Computed values

Crystal & Space group & Case & Method & Remark & WF [eV] & experiment \\
\hline
hcp Ag & P63/mmc & (10-11) surface, 8.8 Å film & HSE06 hybrid DFT & - & 4.2 & Ag (Fm-3m): work function = 4.74 eV \\
Fe2 Ru1 Zr3 & P4/mmm, no. 123 & (101) slab, 6.0 Å film & r2SCAN meta-GGA & doubtful & 3.6 & - \\
ScZrRuIn & P4mm & (110) surface, 9.1 Å film & r2SCAN meta-GGA & - & 4.1 & - \\
HfAuCuIn & - & (110) film, about 9 Å thick, with Ag for the outermost Cu & GGA-PBEsol & - & 4.7 & - \\
V4CuTe8 & F-43m & (001) surface, 10.7 Å film & HSE06 hybrid DFT & - & 5.2 & - \\
Au1 Nb4 & C2/m, no. 12 & (001) slab, 21.7 Å film & GGA-PBEsol & - & 3.7 & - \\
L12 Ni$_{3}$In & - & (311) slab, 6.7 Å film & DFT-LDA & doubtful & 4.6 & - \\
Ba4 In1 Mg1 & P4/mmm, no. 123 & (110) slab, 9.0 Å film & GGA-PBEsol & - & 2.6 & - \\
Mg1 Rh2 & P6$_{3}$/mmc, no. 194 & (10$\bar{1}$0) slab, 13.2 Å film & GGA-PBEsol & - & 4.1 & - \\
Hf2ZrNbN3 & R3m & (11-20) surface, 7.9 Å film & DFT-LDA & - & 3.1 & - \\
Heusler YCu$_{2}$In & Fm$\bar{3}$m, no. 225 & (110) slab, 6.9 Å film & r2SCAN meta-GGA & - & 3.7 & - \\
Pd1 Sr2 & I4/mcm, no. 140 & (100) slab, 11.1 Å film & SCAN+rVV10 & - & 2.5 & - \\
Au3 Mg8 Sn2 & Cmmm, no. 65 & (010) slab, 20.5 Å film & GGA-PBEsol & - & 4.4 & - \\
ZrNbSe4 & - & sheet & GGA-PBEsol & - & 5.0 & - \\
Ag2 Br6 Ru1 & R$\bar{3}$, no. 148 & sheet, 1 layer & r²SCAN+D3(BJ) & - & 6.2 & - \\
Au1 Sb2 Sn4 & C2/m, no. 12 & (100) slab, 11.9 Å film & GGA-PBEsol & - & 4.0 & - \\
Ag2 Pd3 Sn1 & Cmmm, no. 65 & (010) slab, 18.4 Å film & GGA-PBEsol & - & 4.6 & - \\
Mg1 Sr2 Zn1 & - & (110) film, about 14 Å thick (on the ordered crystal's own axes), with Cd for the outermost Zn & HSE06 hybrid DFT & - & 2.8 & - \\
Eu1 Hg1 Pb1 & P6$_{3}$mc, no. 186 & (10$\bar{1}$0) slab, 4.3 Å film & GGA-PBEsol & - & 3.8 & - \\
Au1 Ga1 & Pnma, no. 62 & (100) slab, 6.1 Å film & r2SCAN meta-GGA & - & 4.5 & - \\
MgPd2Ga & Fm-3m & (110) surface, 6.5 Å film & BLYP & - & 3.7 & - \\
CrB-type YGe & - & (110) slab, 7.9 Å film & HSE12s+SOC & - & 2.4 & - \\
Pd2Te & I4/mmm & (001) surface, 8.2 Å film & HSE06 hybrid DFT & - & 4.5 & - \\
Ta8 Ti1 & I4/mmm, no. 139 & (100) slab, 4.9 Å film & r²SCAN+SOC & - & 3.7 & - \\
Au6Ag2Ge & Cmmm & (010) surface, 21.1 Å film & HISS & - & 4.9 & - \\
Ga1 Pd1 Rh1 Zn1 & F$\bar{4}$3m, no. 216 & (110) slab, 8.5 Å film & GGA-PBEsol & - & 4.9 & - \\
NaCl-type NpN & - & (001) slab, 4.8 Å film & HSE06 hybrid DFT & - & 2.5 & - \\
Dy1 O2 Rb1 & R$\bar{3}$m, no. 166 & (11$\bar{2}$0) slab, 6.9 Å film & GGA-PBEsol & - & 1.7 & - \\
C4 Hf1 Mo1 Nb2 & C2/m, no. 12 & (010) slab, 6.3 Å film & optB88-vdW & - & 4.2 & - \\
In1 Mg1 Pt1 & - & (100) film, about 14 Å thick & HSE06 hybrid DFT & - & 3.9 & - \\
Mg3 Zn2 & Immm, no. 71 & (100) slab, 6.6 Å film & DFT-LDA & - & 4.1 & - \\
Hf1 Nb2 P1 & Cmcm, no. 63 & (010) slab, 14.7 Å film & TM & - & 3.9 & - \\